DFT results

| crystal | symmetry | functional | remark | ΔH_mix relative to SrPbZrTiO6 (P4mm) and SrPbSnTiO6 (P4mm) [meV/atom] |
|---|---|---|---|---|
| tetragonal Sr2Pb2ZrSnTi2O12 | #107 | DFT (PBEsol) | doubtful: the cell and its end members may not have kept one structure | -5.572 |